Simulation summary

formula & case & method & remark & isotropic ⁸⁹Y hyperfine coupling a [MHz] & axial ⁸⁹Y hyperfine coupling b (A∥ = a + 2b) [MHz] \\
\hline
C-type yttrium oxide & substitutional Zn on the Y site, charge +1, spin 1, on the Y site with 6 O at a mean 2.28 Å, about C2 symmetry, nucleus: Y with 6 O at 2.24 to 2.33 Å, 2.26 Å from the atom with the most spin, mean of 2 alike & r2SCAN on HSE06 geometries & a lower, rearranged state exists; the isotropic part lacks core polarization & 4.21 & 0.09 \\